[SevenNet-0+D3(BJ) (machine-learned potential)] ordered InTe0.5Se0.5 (space group P-3m1, #164): elastic constant C44 = 2.23 GPa, Poisson's ratio (Hill average) = 0.385